Calculated properties

When a 2D sheet of S3SeW2 (Pm) (1-layer) is calculated with HSE06@PBE (remark: doubtful), the electron affinity is 3.58 eV.

When a sheet of alpha-SnS (Pnma) (3 layers) is calculated with vdW-DF-cx, the ionization potential is 4.41 eV. Experimentally, SnS (Pnma) has an ionisation energy of 4.71 eV (single crystal, 300 K, XPS).

We ran PBEsol on the CCs2GeS (11-20) surface (P-6m2) (t_film = 5.4 Å) (remark: doubtful: the cells may differ in a second way, such as a distortion that only some of them made, so their differences needn't come from the stated change) and found that its work function is 3.69 eV.

We ran LAK on neutral tin on the sulfur site (Sn_S) (next to 2 Hf and 1 Sn) in a sheet of Hf2S6Sn (27-atom host supercell) (remark: doubtful: the k-points may have missed a band edge, or a crossing of bands) and found that its ionization potential is 5.40 eV.